Task: estimate the PET-OMAD-S (machine-learned potential) result for trigonal HgSn2Se2Te [P3m1].
Answer: shear modulus (Hill average) 5.28 GPa, Young's modulus (Hill average) 15.31 GPa, elastic constant C11 69.37 GPa, elastic constant C12 48.35 GPa, elastic constant C13 50.02 GPa and elastic constant C33 50.40 GPa

Task: estimate the rVV10 result for monoclinic TaB2F8 [C2/m].
Answer: calculated band gap 0.00 eV

Task: estimate the MACE-MPA-0 (machine-learned potential) result for rhombohedral ordered Cs0.8Li0.2I [R-3m].
Answer: energy of formation -1.56 eV/atom

Q: What does PET-OMAD-S (machine-learned potential) give for cubic ordered YSb0.75As0.25 [Pm-3m]?
A: The bulk modulus is 60 GPa.

Task: estimate the hybrid DFT (HSE06) result for monoclinic AgAl2Se3I [Cm] (remark: doubtful: it includes the strain energy of another functional's geometry).
Answer: energy of formation -0.83 eV/atom

Q: What does r2SCAN+D3(BJ) give for Sr2Ru4Si2AsP [Amm2]?
A: The density of states within about 0.2 eV of the Fermi level is 0.448 states/eV per atom.

Q: What does vdW-DF3-opt2 give for Pt4AlGa3 [Im-3m]?
A: The volume is 14.9 Å³/atom.

Task: estimate the DFT (r2SCAN) result for BaIn2 [Imma] (+1.5% biaxial strain in the (001) plane, other dimensions held).
Answer: mean distance to the nearest neighbour 3.206 Å, shortest distance from Ba to its first shell of neighbours 3.581 Å and longest distance from Ba to its first shell of neighbours 4.441 Å